Simulation summary

We ran LAK on r2SCAN geometries on an In atom (neighbours O at 2.09, 2.10, 2.15, 2.18 and 2.22 Å; nearest metal Zn at 3.21 Å; 3.49 Å from the defect) at an O vacancy holding one H (charge 0; as H on metal; the missing O was bonded to 2 In and 1 Zn; nearest metals In at 1.8 Å, In at 1.9 Å, Zn at 2.2 Å, Zn at 2.5 Å and In at 3.5 Å) in low-density non-crystalline InGaZnO4 (mass density 5.24 g/cm³) (remark: a learned potential made the glass; this form is never the stable one in HSE06) and found that its net s spin on the atom (in its PAW sphere) is 0.002 electrons, its net p spin on the atom (in its PAW sphere) is 0.000 electrons and its net d spin on the atom (in its PAW sphere) is 0.000 electrons.
When an O atom (neighbours Ga at 1.85 Å (which has 4 O), Ga at 1.90 Å (3 O), Ga at 1.96 Å (5 O); 3.2 Å from the defect) at an O vacancy holding one H (charge 0; as H on metal; the missing O was bonded to 1 In and 3 Ga; nearest metals Ga at 1.9 Å, Ga at 2.1 Å, In at 2.3 Å, Ga at 2.3 Å and In at 3.5 Å) in amorphous In-Ga-O with In:Ga = 1:5 is calculated with HSE06 on r2SCAN geometries (remark: a learned potential made the glass; it may ionize in a larger cell; this form is never the stable one in HSE06), the net s spin on the atom (in its PAW sphere) is 0.012 electrons and the net p spin on the atom (in its PAW sphere) is 0.041 electrons.
When a Ga atom (neighbours O at 1.82, 1.87 and 1.89 Å; nearest metal Ga at 2.97 Å; 1.66 Å from the defect) with the most spin in its sphere at an O vacancy (charge +1; the missing O was bonded to 3 Ga and 1 Zn; nearest metals Ga at 1.7 Å, Ga at 2.0 Å, Ga at 2.4 Å, Zn at 2.6 Å and Ga at 3.6 Å) in amorphous 1:4:1 indium-gallium-zinc oxide is calculated with r2SCAN (remark: a learned potential made the glass; this form is never the stable one in HSE06), the net s spin on the atom (in its PAW sphere) is 0.092 electrons, the net p spin on the atom (in its PAW sphere) is 0.101 electrons and the net d spin on the atom (in its PAW sphere) is 0.011 electrons.
We ran HSE06 on r2SCAN geometries on an O atom (neighbours Zn at 1.94 Å (which has 4 O), Ga at 1.94 Å (5 O), Zn at 1.95 Å (3 O), Zn at 2.04 Å (5 O); 4.56 Å from the defect) at an O vacancy holding one H (charge 0; as H on metal; the missing O was bonded to 1 Ga and 2 Zn; nearest metals Ga at 1.6 Å, Zn at 2.1 Å, Zn at 2.9 Å, Zn at 3.1 Å and Zn at 3.5 Å) in amorphous Ga-Zn-O with Ga:Zn = 1:5 (remark: a learned potential made the glass; this form is never the stable one in HSE06) and found that its net s spin on the atom (in its PAW sphere) is 0.003 electrons and its net p spin on the atom (in its PAW sphere) is 0.042 electrons.
We ran LAK on r2SCAN geometries on an O atom (neighbours Ga at 1.83 Å (which has 4 O), Ga at 1.88 Å (4 O), Ga at 1.94 Å (3 O); 2.7 Å from the defect) at an O vacancy (charge +1; the missing O was bonded to 3 Ga; nearest metals Ga at 1.8 Å, Ga at 1.9 Å, Ga at 2.9 Å, Zn at 3.7 Å and Ga at 3.7 Å) in amorphous Ga-Zn-O with Ga:Zn = 5:1 (remark: a learned potential made the glass; this form is never the stable one in HSE06) and found that its net s spin on the atom (in its PAW sphere) is 0.010 electrons and its net p spin on the atom (in its PAW sphere) is 0.047 electrons.
When a Zn atom (neighbours O at 1.91, 1.94, 2.05 and 2.08 Å; H at 1.99 Å; nearest metal In at 2.99 Å; 1.99 Å from the defect) at interstitial H (charge 0; as H on metal; nearest metals Zn at 2.0 Å, In at 2.2 Å, Zn at 2.6 Å, In at 2.8 Å and In at 3.1 Å) in amorphous 4:1:1 indium-gallium-zinc oxide is calculated with LAK on r2SCAN geometries (remark: a learned potential made the glass; the structure isn't a minimum in HSE06; this form is never the stable one in HSE06), the net s spin on the atom (in its PAW sphere) is -0.011 electrons, the net p spin on the atom (in its PAW sphere) is -0.008 electrons and the net d spin on the atom (in its PAW sphere) is 0.039 electrons.
When an O atom (neighbours Zn at 1.94 Å (which has 3 O), Ga at 1.97 Å (4 O), Zn at 2.00 Å (4 O), Zn at 2.06 Å (4 O); 2.47 Å from the defect) at an O vacancy (charge +1; the missing O was bonded to 2 In and 2 Zn; nearest metals Zn at 1.8 Å, In at 2.2 Å, In at 2.5 Å, Zn at 2.6 Å and Ga at 3.3 Å) in amorphous 1:1:2 indium-gallium-zinc oxide is calculated with LAK on r2SCAN geometries (remark: a learned potential made the glass; this form is never the stable one in HSE06), the net s spin on the atom (in its PAW sphere) is 0.006 electrons and the net p spin on the atom (in its PAW sphere) is 0.037 electrons.
We ran r2SCAN on an In atom (neighbours O at 2.10, 2.15, 2.18, 2.18, 2.25 and 2.39 Å; nearest metal Ga at 3.07 Å; 4.1 Å from the defect) at an O vacancy holding one H (charge 0; as H on metal; the missing O was bonded to 1 In and 2 Ga; nearest metals In at 2.0 Å, Zn at 2.2 Å, In at 3.1 Å, Ga at 3.2 Å and Ga at 3.2 Å) in amorphous 2:3:1 indium-gallium-zinc oxide (remark: a learned potential made the glass; this form is never the stable one in HSE06) and found that its net s spin on the atom (in its PAW sphere) is 0.008 electrons, its net p spin on the atom (in its PAW sphere) is 0.004 electrons and its net d spin on the atom (in its PAW sphere) is 0.001 electrons.
We ran HSE06 on r2SCAN geometries on an In atom (neighbours O at 2.06, 2.11, 2.14, 2.23, 2.29 and 2.40 Å; nearest metal Ga at 2.99 Å; 5.51 Å from the defect) at an O vacancy (charge +1; the missing O was bonded to 2 In and 1 Ga; nearest metals In at 2.0 Å, Ga at 3.1 Å, In at 3.1 Å, Ga at 3.2 Å and Ga at 3.2 Å) in amorphous In-Ga-O with In:Ga = 1:1 (remark: a learned potential made the glass; this form is never the stable one in HSE06) and found that its net s spin on the atom (in its PAW sphere) is 0.002 electrons, its net p spin on the atom (in its PAW sphere) is 0.001 electrons and its net d spin on the atom (in its PAW sphere) is 0.001 electrons.
We ran LAK on r2SCAN geometries on an O atom (neighbours Ga at 1.86 Å (which has 3 O), Zn at 1.90 Å (4 O), Zn at 1.94 Å (5 O); 2.87 Å from the defect) at an O vacancy (charge +1; the missing O was bonded to 2 Ga and 1 Zn; nearest metals Ga at 1.6 Å, Zn at 2.6 Å, Ga at 2.7 Å, Ga at 3.1 Å and Zn at 3.2 Å) in amorphous Ga-Zn oxide (Ga:Zn = 1:1) (remark: a learned potential made the glass; this form is never the stable one in HSE06) and found that its net s spin on the atom (in its PAW sphere) is 0.007 electrons and its net p spin on the atom (in its PAW sphere) is 0.061 electrons.
We ran LAK on r2SCAN geometries on an O atom (neighbours Zn at 1.97 Å (which has 4 O), Zn at 2.03 Å (4 O), Zn at 2.04 Å (4 O), Zn at 2.14 Å (4 O); H at 2.28 Å; 2.28 Å from the defect) with the most spin in its sphere at interstitial H (charge 0; as H on metal; nearest metals Zn at 1.7 Å, Zn at 1.8 Å, Zn at 1.9 Å, Zn at 2.8 Å and Zn at 3.5 Å) in amorphous Ga-Zn-O with Ga:Zn = 1:2 (remark: a learned potential made the glass; the structure isn't a minimum in HSE06; this form is never the stable one in HSE06) and found that its net s spin on the atom (in its PAW sphere) is 0.008 electrons and its net p spin on the atom (in its PAW sphere) is 0.198 electrons.
We ran HSE06 on r2SCAN geometries on an O atom (neighbours Zn at 1.95 Å (which has 3 O), Zn at 2.15 Å (4 O), In at 2.18 Å (6 O), Zn at 2.20 Å (4 O); 2.6 Å from the defect) at an O vacancy holding one H (charge 0; as H on metal; the missing O was bonded to 2 In and 2 Zn; nearest metals Zn at 1.9 Å, Zn at 2.1 Å, In at 2.1 Å, In at 2.3 Å and In at 3.7 Å) in amorphous In-Ga-Zn oxide (In:Ga:Zn = 5:1:6) (remark: a learned potential made the glass; this form is never the stable one in HSE06) and found that its net s spin on the atom (in its PAW sphere) is 0.003 electrons and its net p spin on the atom (in its PAW sphere) is 0.067 electrons.
When an In atom (neighbours O at 2.10, 2.15, 2.16, 2.21, 2.24 and 2.28 Å; nearest metal Ga at 2.99 Å; 3.65 Å from the defect) at an O vacancy (charge +1; the missing O was bonded to 1 In, 1 Ga and 1 Zn; nearest metals Zn at 2.1 Å, In at 2.4 Å, Ga at 2.4 Å, Ga at 2.6 Å and Zn at 3.2 Å) in amorphous 3:2:1 indium-gallium-zinc oxide is calculated with LAK on r2SCAN geometries (remark: a learned potential made the glass; this form is never the stable one in HSE06), the net s spin on the atom (in its PAW sphere) is 0.001 electrons, the net p spin on the atom (in its PAW sphere) is 0.001 electrons and the net d spin on the atom (in its PAW sphere) is 0.000 electrons.
When a Ga atom (neighbours O at 1.83, 1.86 and 1.86 Å; nearest metal In at 2.98 Å; 1.68 Å from the defect) at an O vacancy (charge +1; the missing O was bonded to 1 In and 2 Ga; nearest metals Ga at 1.7 Å, In at 1.8 Å, Ga at 2.8 Å, Zn at 3.3 Å and Ga at 3.4 Å) in amorphous 1:2:1 indium-gallium-zinc oxide is calculated with HSE06 on r2SCAN geometries (remark: a learned potential made the glass; this form is never the stable one in HSE06), the net s spin on the atom (in its PAW sphere) is 0.061 electrons, the net p spin on the atom (in its PAW sphere) is 0.083 electrons and the net d spin on the atom (in its PAW sphere) is 0.012 electrons.
We ran HSE06 on r2SCAN geometries on an In atom (neighbours O at 2.07, 2.14, 2.15, 2.16 and 2.22 Å; nearest metal Ga at 2.93 Å; 5.01 Å from the defect) at an O vacancy (charge +1; the missing O was bonded to 3 In and 1 Zn; nearest metals In at 2.0 Å, Zn at 2.1 Å, In at 2.2 Å, In at 2.6 Å and Zn at 3.6 Å) in amorphous 2:1:2 indium-gallium-zinc oxide (remark: a learned potential made the glass; this form is never the stable one in HSE06) and found that its net s spin on the atom (in its PAW sphere) is 0.002 electrons, its net p spin on the atom (in its PAW sphere) is 0.000 electrons and its net d spin on the atom (in its PAW sphere) is 0.000 electrons.
We ran HSE06 on r2SCAN geometries on an O atom (neighbours Ga at 1.89 Å (which has 5 O), In at 2.07 Å (5 O), In at 2.19 Å (5 O); 2.36 Å from the defect) at an O vacancy (charge +1; the missing O was bonded to 1 In and 2 Ga; nearest metals Ga at 1.8 Å, Ga at 1.9 Å, In at 2.0 Å, Ga at 3.0 Å and Ga at 3.3 Å) in amorphous In-Ga-O with In:Ga = 1:2 (remark: a learned potential made the glass; this form is never the stable one in HSE06) and found that its net s spin on the atom (in its PAW sphere) is 0.010 electrons and its net p spin on the atom (in its PAW sphere) is 0.054 electrons.
When a Zn atom (neighbours O at 1.97, 1.99 and 2.01 Å; H at 1.67 Å; nearest metal Zn at 3.00 Å; 1.67 Å from the defect) at interstitial H (charge 0; as H on metal; nearest metals Zn at 1.7 Å, Zn at 1.7 Å, In at 2.8 Å, Zn at 3.0 Å and In at 3.0 Å) in amorphous In-Zn-O with In:Zn = 1:5 is calculated with r2SCAN (remark: a learned potential made the glass; the structure isn't a minimum in HSE06; this form is never the stable one in HSE06), the net s spin on the atom (in its PAW sphere) is -0.004 electrons, the net p spin on the atom (in its PAW sphere) is 0.007 electrons and the net d spin on the atom (in its PAW sphere) is 0.025 electrons.
We ran LAK on r2SCAN geometries on an H atom (neighbours Zn at 1.73 Å (which has 4 O), In at 1.87 Å (5 O); nearest O at 2.36 and 2.39 Å) at interstitial H (charge 0; as H on metal; nearest metals Zn at 1.7 Å, In at 1.9 Å, In at 2.8 Å, Zn at 2.9 Å and Zn at 3.0 Å) in amorphous In-Ga-Zn oxide (In:Ga:Zn = 3:1:2) (remark: a learned potential made the glass; the structure isn't a minimum in HSE06; this form is never the stable one in HSE06) and found that its net s spin on the atom (in its PAW sphere) is 0.089 electrons.
When an In atom (neighbours O at 2.11, 2.13, 2.16, 2.19 and 2.19 Å; nearest metal Zn at 2.93 Å; 2.36 Å from the defect) at an O vacancy (charge +1; the missing O was bonded to 2 In and 2 Zn; nearest metals In at 1.9 Å, Zn at 2.1 Å, In at 2.4 Å, Zn at 2.5 Å and Zn at 3.5 Å) in amorphous 2:1:3 indium-gallium-zinc oxide is calculated with LAK on r2SCAN geometries (remark: a learned potential made the glass; this form is never the stable one in HSE06), the net s spin on the atom (in its PAW sphere) is 0.001 electrons, the net p spin on the atom (in its PAW sphere) is 0.002 electrons and the net d spin on the atom (in its PAW sphere) is 0.003 electrons.
When an O atom (neighbours Zn at 1.90 Å (which has 4 O), Zn at 2.00 Å (3 O), Zn at 2.02 Å (5 O), In at 2.09 Å (6 O); 3.14 Å from the defect) at an O vacancy (charge +1; the missing O was bonded to 4 Zn; nearest metals Zn at 1.8 Å, Zn at 2.1 Å, Zn at 2.7 Å, Zn at 2.8 Å and Ga at 3.5 Å) in amorphous 1:3:6 indium-gallium-zinc oxide is calculated with HSE06 on r2SCAN geometries (remark: a learned potential made the glass; this form is never the stable one in HSE06), the net s spin on the atom (in its PAW sphere) is 0.005 electrons and the net p spin on the atom (in its PAW sphere) is 0.038 electrons.
When a Zn atom (neighbours O at 1.94, 2.01, 2.03 and 2.14 Å; nearest metal In at 2.71 Å; 2.43 Å from the defect) at an O vacancy holding one H (charge 0; as H on metal; the missing O was bonded to 2 In, 1 Ga and 1 Zn; nearest metals Ga at 2.0 Å, In at 2.1 Å, In at 2.2 Å, Zn at 2.4 Å and In at 3.4 Å) in amorphous 5:1:3 indium-gallium-zinc oxide is calculated with HSE06 on r2SCAN geometries (remark: a learned potential made the glass; this form is never the stable one in HSE06), the net s spin on the atom (in its PAW sphere) is 0.014 electrons, the net p spin on the atom (in its PAW sphere) is 0.030 electrons and the net d spin on the atom (in its PAW sphere) is 0.020 electrons.
When an In atom (neighbours O at 2.04, 2.13, 2.22, 2.25 and 2.34 Å; nearest metal Zn at 3.11 Å; 4.52 Å from the defect) at an O vacancy (charge +1; the missing O was bonded to 2 In and 2 Zn; nearest metals Zn at 1.8 Å, Zn at 1.9 Å, In at 2.0 Å, In at 2.4 Å and Ga at 3.7 Å) in amorphous 2:1:1 indium-gallium-zinc oxide is calculated with LAK on r2SCAN geometries (remark: a learned potential made the glass; it may ionize in a larger cell; this form is never the stable one in HSE06), the net s spin on the atom (in its PAW sphere) is 0.010 electrons, the net p spin on the atom (in its PAW sphere) is 0.005 electrons and the net d spin on the atom (in its PAW sphere) is 0.001 electrons.
When an In atom (neighbours O at 2.06, 2.09, 2.09, 2.15 and 2.20 Å; nearest metal Zn at 3.01 Å; 4.21 Å from the defect) at interstitial H (charge 0; as H on metal; nearest metals Zn at 1.7 Å, In at 2.2 Å, Zn at 2.3 Å, In at 2.6 Å and Zn at 2.9 Å) in amorphous In-Zn-O with In:Zn = 1:1 is calculated with r2SCAN (remark: a learned potential made the glass; the structure isn't a minimum in HSE06; this form is never the stable one in HSE06), the net s spin on the atom (in its PAW sphere) is -0.001 electrons, the net p spin on the atom (in its PAW sphere) is 0.000 electrons and the net d spin on the atom (in its PAW sphere) is 0.002 electrons.
When a Zn atom (neighbours O at 1.90, 1.91 and 2.00 Å; H at 1.85 Å; nearest metal Zn at 2.74 Å; 1.66 Å from the defect) at an O vacancy holding two H (charge +1; as one H on metal and a hydroxyl; the missing O was bonded to 2 Ga and 2 Zn; nearest metals Zn at 1.7 Å, Ga at 1.9 Å, Ga at 2.3 Å, Zn at 2.5 Å and Ga at 3.4 Å) in amorphous 1:3:2 indium-gallium-zinc oxide is calculated with r2SCAN (remark: a learned potential made the glass; it may ionize in a larger cell; this form is never the stable one in HSE06), the net s spin on the atom (in its PAW sphere) is 0.029 electrons, the net p spin on the atom (in its PAW sphere) is 0.030 electrons and the net d spin on the atom (in its PAW sphere) is 0.011 electrons.
When a Zn atom (neighbours O at 2.00, 2.00, 2.02 and 2.06 Å; H at 1.84 Å; nearest metal Zn at 2.85 Å; 1.84 Å from the defect) at interstitial H (charge 0; as H on metal; nearest metals Zn at 1.7 Å, Zn at 1.8 Å, Zn at 2.8 Å, Zn at 2.9 Å and In at 2.9 Å) in amorphous In-Zn-O with In:Zn = 1:3 is calculated with LAK on r2SCAN geometries (remark: a learned potential made the glass; the structure isn't a minimum in HSE06; this form is never the stable one in HSE06), the net s spin on the atom (in its PAW sphere) is -0.005 electrons, the net p spin on the atom (in its PAW sphere) is 0.000 electrons and the net d spin on the atom (in its PAW sphere) is 0.047 electrons.
We ran LAK on r2SCAN geometries on an H atom (neighbours Zn at 1.75 Å (which has 3 O), In at 1.96 Å (3 O); nearest O at 2.61 and 2.67 Å) at an O vacancy holding one H (charge 0; as H on metal; the missing O was bonded to 2 In and 1 Zn; nearest metals In at 1.8 Å, Zn at 2.0 Å, In at 2.2 Å, In at 3.5 Å and Ga at 3.5 Å) in amorphous 4:2:3 indium-gallium-zinc oxide (remark: a learned potential made the glass; it may ionize in a larger cell; this form is never the stable one in HSE06) and found that its net s spin on the atom (in its PAW sphere) is 0.091 electrons.
When an O atom (neighbours In at 2.02 Å (which has 4 O), In at 2.10 Å (6 O), In at 2.12 Å (4 O); 3.11 Å from the defect) at an O vacancy (charge +1; the missing O was bonded to 3 In and 1 Ga; nearest metals In at 2.1 Å, In at 2.1 Å, Ga at 2.4 Å, In at 2.6 Å and In at 3.6 Å) in amorphous In-Ga-O with In:Ga = 3:1 is calculated with r2SCAN (remark: a learned potential made the glass; it may ionize in a larger cell; this form is never the stable one in HSE06), the net s spin on the atom (in its PAW sphere) is 0.005 electrons and the net p spin on the atom (in its PAW sphere) is 0.036 electrons.
When an O atom (neighbours Ga at 1.86 Å (which has 4 O), Ga at 1.88 Å (4 O), Ga at 1.92 Å (2 O); 2.72 Å from the defect) at an O vacancy holding one H (charge 0; as H on metal; the missing O was bonded to 2 Ga; nearest metals Ga at 1.2 Å, Ga at 2.2 Å, Ga at 3.2 Å, Ga at 3.5 Å and Ga at 3.5 Å) in amorphous Ga2O3 is calculated with r2SCAN (remark: a learned potential made the glass; this form is never the stable one in HSE06), the net s spin on the atom (in its PAW sphere) is 0.006 electrons and the net p spin on the atom (in its PAW sphere) is 0.022 electrons.
When an O atom (neighbours In at 2.08 Å (which has 5 O), In at 2.17 Å (4 O), In at 2.19 Å (5 O); 2.56 Å from the defect) at an O vacancy (charge +1; the missing O was bonded to 2 In and 2 Zn; nearest metals In at 1.7 Å, Zn at 2.2 Å, Zn at 2.5 Å, In at 2.6 Å and Zn at 2.9 Å) in amorphous In-Zn-O with In:Zn = 1:2 is calculated with r2SCAN (remark: a learned potential made the glass; it may ionize in a larger cell; this form is never the stable one in HSE06), the net s spin on the atom (in its PAW sphere) is 0.006 electrons and the net p spin on the atom (in its PAW sphere) is 0.061 electrons.
We ran LAK on r2SCAN geometries on an In atom (neighbours O at 2.01, 2.19, 2.19, 2.20 and 2.47 Å; H at 1.95 Å; nearest metal Zn at 2.96 Å; 1.95 Å from the defect) at an O vacancy holding two H (charge +1; as two H on metals; the missing O was bonded to 4 In and 1 Zn; nearest metals Zn at 1.9 Å, In at 2.4 Å, In at 2.6 Å, In at 2.8 Å and In at 2.8 Å) in amorphous In-Zn oxide (In:Zn = 5:1) (remark: a learned potential made the glass; the structure isn't a minimum in HSE06; this form is never the stable one in HSE06) and found that its net s spin on the atom (in its PAW sphere) is 0.010 electrons, its net p spin on the atom (in its PAW sphere) is 0.010 electrons and its net d spin on the atom (in its PAW sphere) is 0.016 electrons.